We ran DFT (r2SCAN) on vanadyl arsenate (VO(AsO4)) (space group P21/c) and found that its number of electrons in occupied 3d states per V atom is 2.9, its centroid of the occupied V 3d PDOS (E_VBM = 0) is -3.23 eV, its number of electrons in occupied 4s states per As atom is 0.5, its centroid of the occupied As 4s PDOS (E_VBM = 0) is -8.40 eV, its number of electrons in occupied 4p states per As atom is 1.1 and its centroid of the occupied As 4p PDOS (E_VBM = 0) is -4.70 eV.
We ran DFT (r2SCAN) on Ga3Sr2Si (space group Fmmm) and found that its reflectance at 450 nm is 41 %, its reflectance at 550 nm is 49 %, its reflectance at 633 nm is 44 % and its reflectance at 650 nm is 44 %.
When Rh5VSc2B2 (space group P4/mbm) is calculated with DFT (r2SCAN), the mean Sc Bader volume is 9.8 Å^3, the mean V Bader volume is 10.3 Å^3, the mean Rh Bader volume is 17.5 Å^3 and the mean B Bader volume is 7.5 Å^3.
We ran hybrid DFT (HSE06) on Ba2P6O17 (space group P21) and found that its calculated band-gap energy is 7.44 eV.
We ran DFT (r2SCAN) on Sc4SbTeSe2 (space group P2/m) and found that its imaginary part of the interband dielectric function at 0.5 eV is 29, its imaginary part of the interband dielectric function at 0.75 eV is 11, its imaginary part of the interband dielectric function at 1 eV is 22, its imaginary part of the interband dielectric function at 1.25 eV is 12, its imaginary part of the interband dielectric function at 1.5 eV is 9.7 and its imaginary part of the interband dielectric function at 2 eV is 7.2.
When Y2MgIn9 (space group P4/mmm) is calculated with DFT (r2SCAN), the V_zz at the Y nucleus is 0.29 ×10²¹ V/m², the electric field gradient asymmetry η at the yttrium nucleus is 0.00, the V_zz at the Mg nucleus is 0.19 ×10²¹ V/m², the electric field gradient asymmetry η at the magnesium nucleus is 0.00, the magnitude of the Mg quadrupole coupling constant is 0.936 MHz and the highest zero-field quadrupole resonance frequency of the Mg nuclei is 0.281 MHz.
When La2Rh3AuGe4 (space group P-4m2) is calculated with DFT (r2SCAN), the nearest-neighbour Rh–Ge distance is 2.44 Å, the nearest-neighbour Au–Ge distance is 2.58 Å and the nearest-neighbour La–Ge distance is 3.26 Å.
We ran DFT (r2SCAN) on TlPd2 (space group Pnma) and found that its ε′(633 nm) is -8.0 and its Im(ε) at 633 nm is 17.
We ran DFT (r2SCAN) on NbWCr4 (space group F-43m) and found that its net magnetic moment μ is 0.15 Bohr magnetons per atom.
We ran DFT (r2SCAN) on PdMoTi4 (space group P4/mmm) and found that its mean atomic volume is 16.0 Å3/atom.
We ran DFT (r2SCAN) on RuNiFeTa (space group Pmmm) and found that its calculated band-gap energy is 0.00 eV.
We ran DFT (r2SCAN) on Ba2Pt6SnAs (space group C2/m) and found that its ΔH_f is -0.73 eV/atom.
When NbTiBa2O6 (space group Fm-3m) is calculated with r2SCAN+U, the mean atomic volume is 13.3 Å3/atom.
When IrBi3S6 (space group P21/m) is calculated with r2SCAN shifted to the HSE06 gap+SOC, the refractive index n (λ → ∞) is 3.51, the optical permittivity ε_opt is 12.4, the refractive index at a wavelength of 589 nm is 4.14, the birefringence in the long-wavelength limit is 0.255, the Δn(589 nm) is 0.435 and the energy at which direct absorption first reaches 1 per micrometre is 1.29 eV.
When BaZn3C4O12 (space group R32) is calculated with DFT (r2SCAN), the V_zz at the Ba nucleus is -11.9 ×10²¹ V/m², the electric field gradient asymmetry η at the barium nucleus is 0.00, the magnitude of the Ba quadrupole coupling constant is 67.9 MHz, the highest zero-field quadrupole resonance frequency of the Ba nuclei is 34.0 MHz, the V_zz at the Zn nucleus is 1.35 ×10²¹ V/m² and the electric field gradient asymmetry η at the zinc nucleus is 0.26.
When Ni2AgF6 (space group P-1) is calculated with r2SCAN+U, the electron density-of-states effective mass is 2.3 mₑ, the effective density of states in the conduction band at 300 K is 8.6e+19 cm⁻³, the CB1–CB2 separation within the CBM spin channel is 0.17 eV, the exchange splitting between the conduction band minima of the two spin channels is 0.25 eV, the effective mass of a hole (m*_h) is 5.7 mₑ and the hole DOS mass m_dh is 3.4 mₑ.